According to r2SCAN, an isolated 1.17 nm thick (112̄0) slab of tantalum(III) nitride (TaN) (space group #187) (8 monolayers, 300 K, transport along [11̄00]) (remark: not checked against measurements; magnetic here, unlike the bulk, perhaps spuriously; functionals differ widely on its moments; another spin state competes) has a width-normalized ballistic conductance of 2.36 G₀/nm, a ballistic conductance per unit cross-sectional area of 0.156 ×10¹⁵ S/m², a ballistic conductance per area normalized to the bulk value of 4.36, a relative conductivity σ/σ_bulk (constant-τ approximation, same τ for both) of 2.11 and a majority-spin fraction of the ballistic conductance of 53 %.
According to r²SCAN ΔSCF, a Zn atom (neighbours O at 1.88, 2.01 and 2.14 Å; H at 1.61 Å; nearest metal In at 3.27 Å; 1.61 Å from the defect) at interstitial H (charge -1; as H on metal; nearest metals Zn at 1.6 Å, In at 2.1 Å, Ga at 2.7 Å, In at 2.8 Å and In at 3.3 Å) in non-crystalline In–Ga–Zn oxide with [In]:[Ga]:[Zn] = 2:2:1 (remark: not checked against measurements; a learned potential made the glass; usually not the lowest form at this charge; includes a lasting rearrangement of the glass; without the cell's charged background, about 0.2 eV higher per unit of positive charge) has an EB(Zn 2p) − ⟨EB(Zn 2p, defect-free film)⟩ of -0.14 eV.